CoAsS in P213 / DFT (PBEsol) / ΔE (vs. Pca21 phase) 2.55 meV/atom